Simulation summary

[r2SCAN meta-GGA] Co4Al2Si3Ge [Cm]: density of states within about 0.4 eV of the Fermi energy = 0.331 states/eV per atom, enthalpy of mixing ΔH_mix from the P-3m1 end members Co2AlSi2 and Co2AlGe2 = 7.872 meV/atom
[HSE12s] Mo2Cr3Fe [No. 166], Cr(Fe) (q = 0), 24 atoms per supercell: density of states within about 0.4 eV of the Fermi energy = 0.667 states/eV per atom